We ran revTPSS on Mo₂PtAu (Cmmm, No. 65) and found that its N(E) within ~0.2 eV of EF is 0.886 states/eV per atom and its Fermi velocity averaged over the Fermi surface is 3.764 10⁵ m/s.
We ran r²SCAN+SOC on SrCuSi (I4₁md, No. 109) and found that its N(E) within ~0.2 eV of EF is 0.458 states/eV per atom.
When TaMo₂ (Cmcm, No. 63) is calculated with MS-PBEl, the N(E) within ~0.2 eV of EF is 0.503 states/eV per atom.
When SnGe₂ (P3̄m1, No. 164) ((0001) in-plane biaxial strain of +1%) is calculated with BEEF-vdW, the N(E) within ~0.2 eV of EF is 0.082 states/eV per atom, the total energy per atom referenced to zero strain is 1.626 meV per atom and the mean in-plane normal stress in the tension-positive convention is 1.006 GPa.